First-principles data

r2SCAN meta-GGA run on MgCd3SeTe3 in Pm finished: mean distance between the selenium site and the 4 closest atoms = 2.686 angstrom
r2SCAN meta-GGA run on Cd2Hg2ZnSe5 in Cm finished: mean distance between the selenium site and the 4 closest atoms = 2.625 angstrom